First-principles data

Calculations on Ca_{La} (q = 0) in CaLaNi4Ge2 (#187) (32-atom supercell) with r²SCAN yield a DOS within ~0.4 eV of E_F of 0.578 states/eV per atom.
Calculations on As_{O} in rutile stannic oxide (on 1 of 16 sublattice sites) with GGA-PBEsol yield a maximum spin magnetic moment on a single atom of 0.334 μB.
With r²SCAN, we obtain for a TiVMo2N4(11-20) slab (#187) (4.2 Å thick film) a surface formation energy of 2.81 J/m2.
Calculations on Al2Ga3P5 (Imm2) with HSE yield a cell parameter a of 3.870 Å, a length of lattice vector b of 19.34 Å, a lattice constant c of 5.467 Å, a density of 3.393 g/cm^3, an average nearest-neighbour interatomic distance of 2.367 Å and a mean bond length at the Al site for 4-fold coordination of 2.368 Å.
Calculations on ScRh4Ga3 (#166) with PET-OMat-S (machine-learned potential) yield a G_Hill of 63.04 GPa, an E_Hill of 168.1 GPa, an elastic constant C11 of 257.3 GPa, an elastic constant C12 of 133.1 GPa, an elastic constant C13 of 110.9 GPa and an elastic constant C33 of 288.5 GPa.
Calculations on Mg8Ga (#139) with GGA-PBEsol yield a bulk modulus B_0 of 40 GPa.
Calculations on a sodium cyanamide(010) slab (#12) (9.9 Å thick film) with LDA (remark: doubtful: it includes the strain energy of another functional's geometry) yield a surface formation energy of 0.45 J/m2.
With optB88-vdW, we obtain for Co_{Pd} in MgTiPdIn (#99) (25% Co substitution) a DOS within ~0.4 eV of E_F of 0.716 states/eV per atom.
With SOGGA, we obtain for Rb2K2Cd2SnSi (#38) an atomic volume of 35.7 Å^3/atom.
With HSE, we obtain for the (100) surface of AuInTe2 (P21) (20.5 Å film) an EA of 4.58 eV.
Calculations on BaRhSbO6 (#149) with r²SCAN yield a maximum spin magnetic moment on a single atom of 0.998 μB.
Calculations on B substituting for Ge in HgGeSb2 (I-42d) (12.5% B) with GGA-PBEsol yield a DOS within ~0.4 eV of E_F of 0.225 states/eV per atom.
Calculations on BaSrCa2Au4In4 (#12) with r²SCAN yield a DOS within ~0.4 eV of E_F of 0.556 states/eV per atom and an enthalpy of mixing ΔH_mix from the P-3m1 end members SrCaAu2In2 and BaCaAu2In2 of 3.057 meV per atom.
Calculations on Te_{Hg} (q = 0) in ordered Hg0.5Mg0.5Te (#160) (supercell size: 28 atoms, reference: pure elements) with PET-OMat-S (machine-learned potential) yield an energy of formation of 1.35 eV.
Calculations on La_{Hf} (site 1 of 2) in Hf3SnS8 (#10) (on 1 of 6 sublattice sites) with GGA-PBEsol (remark: doubtful) yield a total spin moment m_s of the cell of 0.291 μB and a maximum spin magnetic moment on a single atom of 0.070 μB.
With PET-OMAD-S (machine-learned potential), we obtain for Ti6VMoC6N2 (#6) a G_Hill of 170.1 GPa, an E_Hill of 420.4 GPa, a largest normal-mode wavenumber at the simulation cell's Brillouin-zone center of 740.2 cm-1, an enthalpy of mixing ΔH_mix from the R3m end members Ti3MoC3N and Ti3VC3N of -1.554 meV per atom, a VRH Poisson's ratio of 0.236 and an isotropic aggregate V_P of 9.230 km/s.